Simulation summary

B2GP-PLYP-D3(BJ)//ωB97X-D3(BJ) predicts that the gas-phase electron-impact dissociative ionization e + NbO(NH<sub>2</sub>)<sub>3</sub> → NbO(NH<sub>2</sub>)<sub>2</sub>⁺ + NH<sub>2</sub> + 2e (remark: not checked against measurements; a structure keeps a stray imaginary mode) has a thermochemical threshold energy at 0 K of 10.95 eV.
r²SCAN-D4//ωB97X-D3(BJ) gives the gas-phase dissociative electron attachment e⁻ + InMe2(OSiMe3) → InMe2⁻ + OSiMe3 (remark: not checked against measurements) a thermochemical threshold energy at 0 K of 2.82 eV.
B2GP-PLYP-D3(BJ)//ωB97X-D3(BJ) gives the gas-phase DEA reaction WF<sub>2</sub>Cl<sub>4</sub> + e⁻ → WF<sub>2</sub>Cl<sub>3</sub>⁻ + Cl (remark: not checked against measurements) a thermochemical threshold energy at 0 K of -0.43 eV.
r²SCAN-D4//ωB97X-D3(BJ) predicts that the dipolar dissociation (DD) channel e⁻ + AlF(OH) → F⁻ + [Al(OH)]⁺ + e⁻ (gas phase) (remark: not checked against measurements) has a thermochemical threshold energy at 0 K of 10.32 eV.
r²SCAN-D4//ωB97X-D3(BJ) gives the gas-phase dissociative electron attachment e⁻ + AlMe(NMe2)2 → AlMe(NMe2)⁻ + NMe2 (remark: not checked against measurements) a thermochemical threshold energy at 0 K of 2.75 eV.
B2GP-PLYP-D3(BJ)//ωB97X-D3(BJ) predicts that electron-impact production of S⁺ from gaseous WS with neutral W and 2 free electrons in the final state (remark: not checked against measurements; includes a large, rough spin-orbit shift; a ground state's spin is unsure; spin-contaminated) has a thermochemical threshold energy at 0 K of 15.62 eV.
PBE0-D3(BJ)//ωB97X-D3(BJ) predicts that the dissociation of an isolated CF<sub>3</sub>Br molecule into CF<sub>2</sub>Br and F⁻ upon capture of a free electron (remark: not checked against measurements) has a thermochemical threshold energy at 0 K of 1.83 eV.
ωB97M-V//ωB97X-D3(BJ) predicts that the gas-phase ion-pair formation e⁻ + Ga(EtCp) → Ga⁺ + EtCp⁻ + e⁻ (remark: not checked against measurements) has a thermochemical threshold energy at 0 K of 7.76 eV.
B2GP-PLYP-D3(BJ)//ωB97X-D3(BJ) gives the gas-phase ion-pair formation e⁻ + Sb(SiH3) → Sb⁻ + SiH3⁺ + e⁻ (remark: not checked against measurements) a thermochemical threshold energy at 0 K of 9.23 eV.
CCSD(T)//ωB97X-D3(BJ) gives the dipolar dissociation (DD) channel e⁻ + YCl<sub>2</sub> → Cl⁻ + [YCl]⁺ + e⁻ (gas phase) (remark: not checked against measurements) a thermochemical threshold energy at 0 K of 7.93 eV.
PBE0-D3(BJ)//ωB97X-D3(BJ) gives the gas-phase dissociative electron attachment e⁻ + CuCp(C2H4) → CuCp⁻ + C2H4 (remark: not checked against measurements; a structure keeps a stray imaginary mode) a thermochemical threshold energy at 0 K of 0.96 eV.
B2GP-PLYP-D3(BJ)//ωB97X-D3(BJ) predicts that electron-impact production of Br⁺ from gaseous CdBr with neutral Cd and 2 free electrons in the final state (remark: not checked against measurements) has a thermochemical threshold energy at 0 K of 13.11 eV.
CCSD(T)//ωB97X-D3(BJ) gives the gas-phase ion-pair formation e⁻ + AlMe2Et → AlMe2⁺ + C2H5⁻ + e⁻ (remark: not checked against measurements) a thermochemical threshold energy at 0 K of 9.70 eV.
r²SCAN-D4//ωB97X-D3(BJ) gives the gas-phase dissociative ionization e⁻ + tBu-dad → (CH3)3CNCHCHNC(CH2)(CH3)2 + H⁺ + 2 e⁻ (parent molecule: 1,4-di-tert-butyl-1,4-diazabutadiene) a thermochemical threshold energy at 0 K of 17.72 eV.
r²SCAN-D4//ωB97X-D3(BJ) gives the gas-phase dissociative electron attachment e⁻ + SiHMe3 → SiHMe2 + CH3⁻ (remark: not checked against measurements) a thermochemical threshold energy at 0 K of 3.70 eV.
ωB97M-V//ωB97X-D3(BJ) predicts that the gas-phase DEA reaction IrO(OH) + e⁻ → Ir(OH)⁻ + O (remark: not checked against measurements; a ground state's spin is unsure) has a thermochemical threshold energy at 0 K of 4.40 eV.
B2GP-PLYP-D3(BJ)//ωB97X-D3(BJ) predicts that the dissociation of an isolated TiH<sub>2</sub>Cl molecule into TiH<sub>2</sub> and Cl⁻ upon capture of a free electron (remark: not checked against measurements) has a thermochemical threshold energy at 0 K of 1.20 eV.
r²SCAN-D4//ωB97X-D3(BJ) gives electron-impact production of H⁺ from gaseous AlH with neutral Al and 2 free electrons in the final state (remark: not checked against measurements) a thermochemical threshold energy at 0 K of 16.51 eV.
PBE0-D3(BJ)//ωB97X-D3(BJ) gives e + TeOCl<sub>2</sub> → O + TeCl<sub>2</sub>+ + 2e (dissociative ionization, gas phase) (remark: not checked against measurements) a thermochemical threshold energy at 0 K of 12.34 eV.
B2GP-PLYP-D3(BJ)//ωB97X-D3(BJ) predicts that the gas-phase ion-pair formation e⁻ + Al(EtCp)Me → AlMe⁺ + EtCp⁻ + e⁻ (remark: not checked against measurements) has a thermochemical threshold energy at 0 K of 7.92 eV.
CCSD(T)//ωB97X-D3(BJ) gives e + AsH<sub>2</sub>(NH<sub>2</sub>) → H + AsH(NH<sub>2</sub>)+ + 2e (dissociative ionization, gas phase) (remark: not checked against measurements) a thermochemical threshold energy at 0 K of 10.24 eV.
r²SCAN-D4//ωB97X-D3(BJ) gives the dissociation of an isolated Ge(O)H molecule into GeO and H⁻ upon capture of a free electron (remark: not checked against measurements) a thermochemical threshold energy at 0 K of 0.18 eV.
ωB97M-V//ωB97X-D3(BJ) gives the gas-phase dissociative ionization e⁻ + PtO(OH)2 → PtO(OH) + OH⁺ + 2 e⁻ (remark: not checked against measurements) a thermochemical threshold energy at 0 K of 15.16 eV.
ωB97M-V//ωB97X-D3(BJ) predicts that gas-phase dissociative attachment (e + Ir(CO)<sub>4</sub> → CO + Ir(CO)<sub>3</sub>⁻) (remark: not checked against measurements) has a thermochemical threshold energy at 0 K of -1.11 eV.